Simulation summary

DFT-r2SCAN predicts that ZrHf2CaN4 in Imma, #74 has a density of states at the Fermi level with spin-orbit coupling of 0.20 per eV per atom and an E_coh with spin-orbit coupling of 6.72 eV per atom.
DFT-r2SCAN predicts that Ni9CeGe4 in I4/mcm, #140 has a formation energy from the elements of -0.4 eV per atom.